uncovered amorphous Al$_2$O$_3$ surface, one impact of a neutral 5 eV H atom, 0 K slab, normal-incidence trajectory whose line lies 0.79 Å from O 0.6 Å under the top and 0.88 Å from Al 1.2 Å under the top / r2SCAN molecular dynamics (remark: one trajectory, not a mean; a learned potential made the glass) / kinetic energy of the remaining atoms at the end of the simulation (86 fs) 0.59 eV / potential-energy increase ΔE$_p$ in the final frame, at 86 fs 0.72 eV / final energy loss to the surrounding solid through damping after 86 fs 0.02 eV